Calculated properties

r2SCAN+U gives MnCoMg₂O₄ in Cmmm a density of 4.78 g/cm³ and an energy above competing phases of 22 meV/atom.